Calculations on MgHgO2 (R-3m) with the RPA on a second structure type (on r2SCAN's orbitals) yield a RPA relative energy of the chalcopyrite phase of 123 meV atom⁻¹ and an unsigned energy difference vs. the chalcopyrite structure (RPA) of 123 meV atom⁻¹. With the RPA on a second structure type (on r2SCAN's orbitals), we obtain for TiCaAs2 (#166) a RPA relative energy of the chalcopyrite phase of 327 meV atom⁻¹ and an unsigned energy difference vs. the chalcopyrite structure (RPA) of 327 meV atom⁻¹. With the RPA on a second structure type (on r2SCAN's orbitals), we obtain for AgLaO2 (#166) a RPA relative energy of the chalcopyrite phase of 274 meV atom⁻¹ and an unsigned energy difference vs. the chalcopyrite structure (RPA) of 274 meV atom⁻¹.